First-principles data

compound	symmetry	functional	Hill-averaged shear modulus G_H [GPa]	Young's modulus E in the Hill approximation [GPa]
monoclinic FeCo3B4 (iron cobalt boride)	Pm, monoclinic	PET-OMat-S (machine-learned potential)	134.6	348.9